We ran r²SCAN+rVV10 on a loss peak (mostly the O-H stretch of weakly hydrogen-bonded OH bonded to three La; the lower in wavenumber of 2 such) in the infrared difference spectrum (after less before, reacting groups only, field normal to the surface, 20 cm-1 line width) of the step O-HfCl3* + H2O → O-HfCl2(OH)* + HCl (earlier: HfCl4 binds at O-H and loses Cl as HCl) on hydroxylated hexagonal La2O3(0001), with 10.0 OH per nm² (1.2 nm² cell) (remark: not checked against measurements; one of several forms of this termination; the product may have lower forms) and found that its infrared intensity lost (per cell, as that of one line of the same height) is 26 km/mol.
We ran r2SCAN on an O atom (neighbours In at 2.05 Å (which has 5 O), Zn at 2.05 Å (4 O), Zn at 2.06 Å (4 O), In at 2.16 Å (5 O); 2.5 Å from the defect) at an O vacancy (charge +2; the missing O was bonded to 2 In and 2 Zn; nearest metals In at 2.3 Å, In at 2.5 Å, Zn at 2.5 Å, Zn at 2.7 Å and Zn at 2.8 Å) in amorphous In-Ga-Zn oxide (In:Ga:Zn = 5:1:3) (remark: such values missed their lab check; a learned potential made the glass; includes a lasting rearrangement of the glass) and found that its quadrupole coupling C_Q of ¹⁷O is 2.31 MHz and its field-gradient asymmetry η is 0.47.
When OH⁻-mediated Al–P bond scission in the AlP model cluster AlCl₂(H₂O)-PH₂ in water (microsolvated by 3 additional H2O, c(etchant) = 1 mol/L, bond hydrolysis) is calculated with LC-ωPBE-D3(BJ)/SMD//B3LYP-D4 (remark: this method missed its lab check; includes the metal's uptake of water; the metal may hold too few waters), the Gibbs energy of the reactant complex relative to the separated reactants (25 °C) is -74.7 kJ/mol, the Gibbs energy of the transition state relative to the separated reactants (Al-P breaks and H transfer, 25 °C) is -19.8 kJ/mol and the Gibbs energy of the product complex relative to the separated reactants (25 °C) is -145.5 kJ/mol.
We ran HSE06 ΔSCF on r²SCAN+rVV10 geometries on an N atom (in C4H12NSi; bonded to 2 C and Si, and to Si of the surface) of reacted SiH2(NEt2)2 (split into C4H12NSi (on Si) and C4H10N (on Si)) on adsorbate-free Si(100) with buckled Si-Si dimers in a p(2×2) arrangement (adsorption density 0.42 nm⁻²) (remark: not checked against measurements; other products may be lower) and found that its core-level N 1s binding-energy shift (relative to N bonded to 2 C and Si in gaseous SiH2(NEt2)2) is 1.64 eV.
When the gas-phase ion-pair formation e⁻ + CrO2Et2 → CrO2Et⁻ (rearranged) + C2H5⁺ + e⁻ is calculated with ωB97M-V//ωB97X-D3(BJ) (remark: not checked against measurements; unsure, as CCSD(T) disagrees; the double hybrid and the other functionals disagree), the thermochemical threshold energy at 0 K is 7.25 eV.
When the reaction CH₂C(O)CHCO* + O* → CHC(O)CHCO* + OH* on the Rh(100) surface is calculated with optB88-vdW//rev-vdW-DF2 (remark: not checked against measurements), the reaction energy (each species adsorbed separately) is 0.38 eV.
We ran PBEsol on r²SCAN+rVV10 geometries on a shorted metal-ferroelectric-metal structure of Pca2_1 Hf₀.₅Zr₀.₅O₂(001) with O-terminated IrO₂(100) as top and bottom electrodes (8 cation planes thick, ordered alloy, rutile IrO2 strained to fit the film, abrupt single-domain model, polarization counted from cubic fluorite, with 1/2 O removed for each outermost cation at its top interface, polarized toward the top interface) (remark: the same calculation in HSE06 missed its lab check; an electrode reconstructed; the film became distorted at an interface) and found that its electron barrier (interface that the polarization points away from) is 3.14 eV, its electron barrier (interface that the polarization points toward) is 1.42 eV, its hole barrier (interface that the polarization points away from) is 0.90 eV and its hole barrier (interface that the polarization points toward) is 2.62 eV.
When Si_2O≡Si dangling bond near the Si(001)/Al₂O₃ interface (0.6 Å into the Si from interface 1, the upper (001) face of Si against Al2O3, total charge -1, reaction: Si-H → H in one of that atom's back bonds) is calculated with HISS + transition-state theory with a kT/h prefactor (remark: one path at one site in one model; a carrier stays in the bands, so the reacting atoms have another charge; the same calculation in HSE06 missed its lab check), the log10 of the zero-point-corrected forward rate per second (at 125 °C) is -15.2 and the log10 of the zero-point-corrected forward rate per second (at 400 °C) is -3.5.
We ran ωB97X-D3(BJ) on the transition state of the gas-phase protolysis Sn(CH3)4 + HCOOH → Sn(HCOO)(CH3)3 + CH4 (singlet path) and found that its magnitude of the imaginary frequency is 1181 cm-1 and its total Hirshfeld charge on the first reactant's atoms is 0.22 e.
When the pre-reaction complex of the gas-phase protolysis WBr₅ + PH₃ → W(PH₂)Br₄ + HBr (doublet state) is calculated with PW6B95-D3(BJ)//ωB97X-D3(BJ) (remark: not checked against measurements; strong spin-orbit coupling is left out), the enthalpy at 298 K relative to the separated reactants is -77.8 kJ/mol.
When an O atom (bonded to 4 In; 2.65 Å from the defect) at an O vacancy with one H 3.5 Å away (charge -1; as H on metal; the missing O was bonded to 2 In and 1 Ga; the metals nearest to the vacant site are In at 1.7 Å, In at 1.8 Å, In at 2.1 Å, In at 3.0 Å and In at 3.6 Å) in amorphous In-Ga-Zn-O (In:Ga:Zn = 4:1:1) is calculated with r2SCAN (remark: not checked against measurements; a learned potential made the glass; it may ionize in a larger cell; metals trap two of the electrons, and in HSE06 such forms are almost never as stable as charge +1; without the cell's charged background, about 0.2 eV higher per unit of positive charge; with the core hole its sign may differ), the initial-state O 1s binding-energy shift (relative to its element's mean in the defect-free film) is 0.26 eV and the initial-state O 1s binding-energy shift (relative to the same atom without the defect) is 0.07 eV.
When a C atom (bonded to 3 C) of intact adsorbed Pt(MeCp)Me3 on clean GaN(10-10) slab (adsorption density 1.01 nm⁻²) is calculated with HSE06 ΔSCF on r²SCAN+rVV10 geometries (remark: its lab check passed, but had no case like this; partly dissociated, with a bond stretched by over 18%; at best metastable, as a reacted form is lower), the core-level C 1s binding energy (from the vacuum level of the adsorbate-free surface, calibrated to one measured line) is 289.51 eV.
We ran DD-r²SCAN on Co on Ti's site in rutile TiO2 (P42/mnm) (net spin 1 μB at charge 0 and 2 μB at charge -1, in a metastable form at charge -1) (remark: the same atoms are lower as another defect; a lower electronic state was found; depends on the cell's size; such barriers missed their lab check, and real ones can be far lower) and found that its Marcus capture barrier (electron capture at charge 0) is 0.60 eV.
We ran r²SCAN+rVV10 on the reaction Si-O + CH3OH → Si-OCH3 + H-O of one molecule with one Si-O bond in organosilica glass (SiCOH) with equimolar CH3 and Si (model composition Si₂₂C₂₂O₃₃H₆₆) (initial state with the molecule beside one typical 1.62 Å bond, which joins the target Si (neighbors: 3 O, 1 C) to the leaving O (neighbors: 2 Si, bond angle 132°)) (remark: the glass is a bond-switching model) and found that its Bader charge of the attacked Si is 3.15 e, its Bader charge of the leaving O is -1.64 e, its Bader charge of the molecule's O is -1.19 e and its Bader charge of the transferred H is 0.62 e.
When a Ga atom (bonded to 3 C, and to 3 W of the surface) of intact adsorbed GaEt3 on pristine tungsten (110) substrate (adsorption density 0.88 nm⁻²) is calculated with RPBE ΔSCF on r²SCAN+rVV10 geometries (remark: its lab check passed, but had no case like this; its calibration, in a metal, may not carry over; at best metastable, as a reacted form is lower), the core-level Ga 2p3/2 binding energy (from the Fermi level, calibrated to one measured line) is 1115.96 eV.
When the reaction Ni(iPr-dad)2(g) + 2 SiH3N(CH3)2(g) → NiSi2(s) + 2 iPr-dad(g) + 2 CH3CN(g) + 6 H2(g) (iPr-dad: 1,4-diisopropyl-1,4-diazabutadiene) is calculated with r²SCAN+rVV10//rev-vdW-DF2 (remark: this method missed its lab check, putting depositions too far uphill), the electronic reaction energy is 3.45 eV, the reaction free energy with each gas at 1 bar (200 °C) is -2.06 eV, the reaction free energy with each gas at 1 bar (300 °C) is -3.01 eV and the reaction free energy with each gas at 1 bar (400 °C) is -3.97 eV.
We ran RPBE on a Si dangling bond (backed by three Si, a centre of the Pb family) near the interface of SiO₂ on (001) silicon (model 3) (0.9 Å into the Si from interface 1, total charge 0, reaction: Si-H + H2O → Si-OH + H2) (remark: one path at one site in one model; the reactants have a lower arrangement; not checked against measurements) and found that its forward barrier is 1.11 eV and its reaction energy (final less initial state) is -0.58 eV.
We ran r²SCAN+rVV10 on the antipolar Pbca phase of ZrO₂ with Si and Ti substituted on 6.25% and 6.25% of the cation sites, respectively (zero stress, one Zr₂₈Si₂Ti₂O₆₄ special quasirandom structure (SQS)) and found that its volume per cation site is 32.89 Å³.
When Ga vacancy near the interface of coherently strained Al₀.₅Ga₀.₅N on GaN(0001) (interface 2: N-polar GaN(000-1) against Al₀.₅Ga₀.₅N, site 1.6 Å into GaN with 4 N neighbours) is calculated with HSE06 (remark: one site in one model; this method missed its lab check), the vertical level above valence band of GaN (charge 0 to -1) is 1.82 eV, the relaxation energy after the vertical transition (charge 0 to -1) is 0.48 eV, the vertical level above valence band of GaN (charge -1 to 0) is 0.86 eV, the relaxation energy after the vertical transition (charge -1 to 0) is 0.49 eV and the mass-weighted displacement ΔQ between the charge states (0/-1) is 1.5 amu^½ Å.
When the aqueous conversion of [WO2(C6H4O2)2]²⁻ (distorted octahedral, singlet, ligand bound by 4 phenolic O) to [WO2(C6H4O2)(C6H5O2)(OH)]²⁻ (octahedral, singlet, ligand bound by 3 phenolic O, protonated at phenolic O) (balanced by liquid water; ligand, in any protonation state: catecholate) is calculated with PBE0-D3(BJ)/SMD//B3LYP-D4 with no outer waters (remark: not checked against measurements), the standard Gibbs energy change at 25 °C is 26.5 kJ/mol.
We ran ωB97M-V/SMD//B3LYP-D4 on the transition state in the aqueous oxidation of the Si-Si bond of Si(SiH3)3-SiH3 (a cluster model of silicon) by H2SO5 (3 further explicit waters, etchant at 1 mol/L, its parts already together, one-step oxidation; at this point: 2 Si-O bonds form, Si-Si breaks, O-O breaks and 2 H transfers) and found that its Si-Si Wiberg bond order (bond to the leaving group) is 0.75, its intrinsic atomic orbital charge on the central Si is -0.20 e, its intrinsic atomic orbital charge on the leaving Si is 0.62 e and its Si-O Wiberg bond order (forming bond) is 0.14.
We ran r²SCAN on r²SCAN+rVV10 geometries on a surface Hf atom (bonded to 6 O, and to O of the adsorbate; 1.5 Å below the adsorbate-free surface's top heavy atom) beside intact adsorbed HCHO on a-HfO₂ (6.7 OH/nm²) (adsorption density 0.84 nm⁻²) (remark: one small patch, and a learned potential made the glass; at best metastable, as a reacted form is lower; a bond of the surface opens) and found that its Bader charge of Hf (ground state) is 2.65 e and its Bader charge of Hf (with the core hole, counting its charge) is 2.79 e.
When the reaction HI* → H* + I* on Ru(0001) precovered with 6.9 CH3 per nm² (1.02 nm² cell) is calculated with harmonic transition-state theory on rev-vdW-DF2 (remark: this method missed its lab check on clean surfaces' barriers; the saddle has no imaginary mode on a rigid slab; the saddle is mainly another motion than the bond's breaking), the log10 of the forward rate constant in s⁻¹ (200 °C) is 8.8, the log10 of the forward rate constant in s⁻¹ (300 °C) is 9.3, the log10 of the forward rate constant in s⁻¹ (400 °C) is 9.5 and the log10 of the backward rate constant in s⁻¹ (300 °C, per site at unit coverages) is -7.8.
We ran r²SCAN+rVV10//rev-vdW-DF2 on the reaction HCOOH* → CHOH* + O* on Ir(211) precovered with 1.6 hfac per nm² (1.82 nm² cell, hfac: hexafluoroacetylacetonate) (remark: the same calculation in rev-vdW-DF2 missed its lab check on clean surfaces' barriers; the clean surface's cell may differ in width) and found that its energy of the transition state less that on the clean surface, both relative to the gas is -0.03 eV.
When the reaction Zr(C2H5)3* + F* + C2H6(g) → Zr(C2H5)4* + HF(g) at a top Zr atom (originally bonded to 6 F) on β-ZrF₄ (-111) surface (1.80 nm² slab cell) is calculated with rev-vdW-DF2//r²SCAN+rVV10 (remark: not checked against measurements), the reaction energy of the ligand's uptake is 2.70 eV.
We ran HSE06 on H interstitial near the Si(001) interface with Si₄O₅N₂ (depth 0.0 Å in amorphous Si₄O₅N₂ measured from interface 1, 1 Si bonds in the +1 charge state, 1 Si bonds in the -1 charge state, EF at VBM(Si), chemical potential from isolated H₂) (remark: one site in one model; includes a wider rearrangement of the stack; its rebonding leaves an atom further out short of a bond; not checked against measurements) and found that its formation energy (charge 0) is 0.27 eV.
When C on Si's site next to Ti on Si's site in beta-Si3N4 (P63/m) (charge -2, atom: Ti with 4 N at 1.91 to 2.03 Å and 1 C at 2.19 Å, part of the defect) is calculated with r²SCAN ΔSCF (remark: such values missed their lab check, which had only other elements; the ground state's spin is unsure), the core-level Ti 2p binding-energy shift (relative to Ti on Si's site at charge 0) is -2.06 eV, the initial-state part of the Ti 2p shift (relative to Ti on Si's site at charge 0) is -1.77 eV and the final-state (screening) part of the Ti 2p shift (relative to Ti on Si's site at charge 0) is -0.29 eV.
When a surface Zn atom (bonded to 2 O and 3 F; 2.5 Å below the adsorbate-free surface's top heavy atom) beside reacted InMe3 (split into C2H6In (on F and O) and CH3 (on Zn)) on fluorinated wurtzite ZnO(10-10), with 11.9 F per nm² (coverage 0.75 per nm²) is calculated with HSE06 ΔSCF on r²SCAN+rVV10 geometries (remark: its lab check passed, but had no case like this; the surface is metastable, as it has a lower form; other products may be lower), the core-level Zn 2p3/2 binding-energy shift (relative to the substrate's own line) is 0.56 eV.
We ran DD-r²SCAN on a vacancy on the Zr sublattice (V_Zr) in zircon-type ZrSiO₄ (overall spin moment 0 μB when the defect charge is -2, 1 μB when it is -3) (remark: a lower electronic state was found; one charge is never the lowest (negative U); such values missed their lab check) and found that its relaxation energy (charge -2, from the geometry of charge -3) is 3.03 eV and its relaxation energy (charge -3, from the geometry of charge -2) is 5.00 eV.
When the band of the antisymmetric C-H stretch of CH3 bonded to Si (2 modes per cell) at the reacting site before the step F* + SiMe3* → SiMe3F (earlier: SiMe3F dissociates at its bond to F) on pristine Mo(110) slab (1.1 nm² per periodic cell) is calculated with r²SCAN+rVV10 (remark: such values missed their lab check in r2SCAN+rVV10), the harmonic wavenumber of the band's lowest mode is 3084 cm-1 and the harmonic wavenumber of the band's highest mode is 3111 cm-1.
We ran harmonic transition-state theory on rev-vdW-DF2 on the dissociation of adsorbed Al(CH₃)₂Cl into adsorbed Al(CH₃)₂ and Cl on CH₂CHCH₂-precovered Al/Rh-terminated RhAl(110) (3.0 CH₂CHCH₂/nm²) (slab cell with a surface area of 1.01 nm²) (remark: this method missed its lab check on clean surfaces' barriers; may be too fast, as any rise to the separated fragments isn't counted) and found that its log10 of the forward rate constant in s⁻¹ (200 °C) is 5.7, its log10 of the forward rate constant in s⁻¹ (300 °C) is 6.9, its log10 of the forward rate constant in s⁻¹ (400 °C) is 7.8 and its log10 of the reaction probability per collision from the gas (300 °C, if the layer doesn't block it) is -0.1.
When an N vacancy near the interface of SiO₂ deposited on the polar faces of GaN (d = 3.9 Å into GaN, interface 1: Ga-polar GaN(0001)/SiO₂) is calculated with TASK (remark: one site in one model; one charge is only metastable; the same calculation in HSE06 missed its lab check), the transition level above valence band of GaN (+2/+1) is -0.05 eV.